Simulation summary

Within r2SCAN+Gutzwiller, Cu1 Ir1 Nb1 Ni4 Te2 (No. 12) is found to have a Gutzwiller mass enhancement m*/m of 1.03, a Sommerfeld coefficient γ per formula unit in the Gutzwiller approximation of 7.3 mJ/(mol K²) and a Gutzwiller rms local moment √⟨m_z²⟩ at the most magnetic site of 1.62 Bohr magnetons. Au2 Ge2 Li3 (No. 166) was studied in DFT-r2SCAN, where its cell volume per atom equals 16.2 Å³ per atom. Within DFT-r2SCAN, C3 Cs1 Si1 (No. 164) is found to have a density of 3.44 g/cm3, an energy relative to competing phases of 120 meV/atom, a cohesive energy (E$_{coh}$) of 5.67 eV per atom and a density of states at the Fermi level of 0.27 per eV per atom. Within r2SCAN+U, CoZr4(AsO4)6 (R-3) is found to have a cell volume per atom of 15.3 Å³ per atom. caesium chromate (No. 12) was studied in r2SCAN+U, where its net magnetic moment μ equals 0.00 μB per atom. K47Mg8Cd2I63 (Pmm2) was studied in r2SCAN+rVV10, where its formation enthalpy equals -1.51 eV per atom. Within DFT-r2SCAN, MgNi4P2 (P42/mnm) is found to have a G-modulus of 64 GPa and a Young modulus of 171 GPa. Al1 As4 Ga1 In2 (No. 7) was studied in DFT-r2SCAN, where its cell volume per atom equals 25.4 Å³ per atom. Interstitial H in Ba6Si2O (P21/c) was studied in the study of a defect (r2SCAN, against HSE06's band edges), where its formation energy of the defect with the Fermi level at mid-gap, under growth conditions that favour it equals -0.20 eV. Within DFT-r2SCAN, Ag1 Ba4 O12 Ta3 (No. 229) is found to have a net magnetic moment μ of 0.00 μB per atom. C16 Nb15 Tc1 (No. 107) was studied in DFT-r2SCAN, where its bulk modulus equals 284 GPa. Within DFT-HSE06, Mg31 O64 Pd2 Zr15 (No. 1) is found to have a bandgap calculated with spin–orbit coupling (SOC) of 2.59 eV.